DFT results

At the PBEsol level, SrPdRuGe2 (F222) shows a length of lattice vector a of 5.907 angstrom, a unit cell dimension b of 5.908 angstrom, a cell length c of 10.80 angstrom, a mass density of 7.763 g cm⁻³, a mean NN distance of 2.623 angstrom and a mean separation ⟨d⟩ between ruthenium and its 4 closest neighbors of 2.463 angstrom. According to r²SCAN, LaRhPt (Imma) has a length of lattice vector a of 5.433 angstrom, a unit cell dimension b of 5.501 angstrom, a cell length c of 7.736 angstrom, a mass density of 12.55 g cm⁻³ and a mean NN distance of 2.883 angstrom. At the r²SCAN level, tetragonal Ag$_{2}$CdTe$_{4}$V (I$\bar{4}$2m) (-1.5% uniaxial deformation along [001]) shows a length of lattice vector a of 6.381 angstrom, a cell length c of 12.50 angstrom, a mass density of 5.806 g cm⁻³, a mean NN distance of 2.667 angstrom, a minimum distance from V to its nearest neighbors of 2.586 angstrom and a largest V–ligand distance in the first coordination shell of 2.586 angstrom. According to r²SCAN, trigonal Mg$_{3}$S$_{8}$Zn$_{5}$ (P3m1) has a length of lattice vector a of 3.878 angstrom, a cell length c of 25.42 angstrom, a mass density of 3.291 g cm⁻³ and a mean NN distance of 2.356 angstrom.